Calculated properties

Compound  Case  Method  Remark  log10 k_fwd (s⁻¹) at 200 °C  log10 k_fwd (s⁻¹) at 300 °C  log10 k_fwd (s⁻¹) at 400 °C  Common logarithm of the reaction probability per surface collision from the gas phase at 300 °C, layer blocking not included
dissociation of adsorbed HCl into Cl and H on the mixed Al/Ir-terminated (110) surface of IrAl at a precoverage of 7.8 Cl per nm²  in-plane cell area 1.02 nm²  harmonic transition-state theory on RPBE//rev-vdW-DF2  the barrier may be too high, as the path starts above the reactants' lowest state; the layer rearranges into a higher form than its reference, and a lower one may exist  -2.3  0.0  1.7  -14.5